Computed values

CH2C(CH2)NCHCHN adsorbed on Al-terminated NiAl(100)
functional: rev-vdW-DF2
minimum adsorbate–surface C–Al distance: 2.06 Å
minimum adsorbate–surface N–Al distance: 1.91 Å
largest C-C bond length inside the adsorbate: 1.46 Å
maximum C-N bond length within the adsorbate: 1.43 Å